DFT results

An Au-on-Sn substitution in SnCu₃ (space group P6₃/mmc, No. 194) (with 16.7% gold) was studied in r2SCAN, where its unit-cell parameter a equals 5.461 Å, its c-axis lattice parameter equals 4.293 Å, its average nearest-neighbor distance at the 12-coordinate dopant site equals 2.699 Å and its volume change per atom equals -1.379 %.

A H-on-O substitution in pyrite-type IrO₂ (site fraction 1/16) was studied in r2SCAN, where its unit-cell parameter a equals 4.869 Å, its average nearest-neighbor distance at the 3-coordinate dopant site equals 1.946 Å and its volume change per atom equals -0.705 %.

Within r2SCAN, Hg substituting for Al (site 1 of 2) in CuAl3 (space group I4/mmm) (1 in 24) is found to have a unit-cell parameter a of 3.906 Å, a c-axis lattice parameter of 7.814 Å, an average nearest-neighbor distance at the 12-coordinate dopant site of 2.826 Å and a volume change per atom of 1.303 %.

Al₅Cu₂Ni₂Co (space group P4mm, No. 99) was studied in r2SCAN, where its unit-cell parameter a equals 2.885 Å and its c-axis lattice parameter equals 14.59 Å.

Within r2SCAN, Hf₂PSe (space group R3m, No. 160) is found to have a unit-cell parameter a of 3.641 Å, a c-axis lattice parameter of 19.61 Å, a ρ of 10.33 g/cm^3, a mean NN distance of 2.589 Å and a closest atom–atom distance of 2.527 Å.

A Zr-on-Sc substitution (site 1 of 3) in Sc₂S₃ (space group R3̄, No. 148) (site fraction 1/12) was studied in HSE06, where its unit-cell parameter a equals 6.427 Å, its c-axis lattice parameter equals 18.22 Å, its average nearest-neighbor distance at the 6-coordinate dopant site equals 2.591 Å and its volume change per atom equals -0.169 %.

Nb₉TaC₅ (space group P3m1, No. 156) was studied in r2SCAN, where its unit-cell parameter a equals 3.130 Å and its c-axis lattice parameter equals 24.90 Å.

Within r2SCAN, Al₄GaIn₂P₇ (space group Imm2, No. 44) is found to have a unit-cell parameter a of 3.950 Å, a length of lattice vector b of 27.67 Å and a c-axis lattice parameter of 5.600 Å.

A Cu-on-Al substitution in L12 AlNi₃ (site fraction 1/8) was studied in r2SCAN, where its unit-cell parameter a equals 3.524 Å, its average nearest-neighbor distance at the 12-coordinate dopant site equals 2.487 Å and its volume change per atom equals -0.195 %.

Within r2SCAN+D3(BJ), GaIn₃Se₄ (space group P3m1, No. 156) is found to have a unit-cell parameter a of 3.952 Å and a c-axis lattice parameter of 16.72 Å.

Within r2SCAN, MgZn2O3 (space group Pm) is found to have a unit-cell parameter a of 5.558 Å, a length of lattice vector b of 3.232 Å and a c-axis lattice parameter of 7.883 Å.

Within r2SCAN+D3(BJ), a Cl-on-Se substitution in MoW₃S₆Se₂ (space group Imm2, No. 44) (site fraction 1/4) is found to have a unit-cell parameter a of 3.189 Å, a length of lattice vector b of 25.09 Å, a c-axis lattice parameter of 5.513 Å, an average nearest-neighbor distance at the 3-coordinate dopant site of 2.513 Å and a volume change per atom of -1.380 %.